First-principles data

* a-InGaZnO4 (cooling rate 270 K/ps), In atom (bonded to 4 O; 3.51 Å from the defect) at an O vacancy holding one H (charge +1; as H on metal; the missing O was bonded to 2 In, 1 Ga and 1 Zn; nearest metals In at 2.0 Å, Zn at 2.2 Å, In at 2.8 Å, Ga at 3.3 Å and Ga at 3.5 Å): r2SCAN (remark: not checked against measurements; a learned potential made the glass; includes a lasting rearrangement of the glass; without the cell's charged background, about 0.2 eV higher per unit of positive charge; with the core hole its sign may differ) In 1s BE shift (initial state only) vs. mean In BE of the defect-free film -0.09 eV, initial-state In 1s core-level shift (CLS) from the same atom's binding energy in the pristine structure -0.15 eV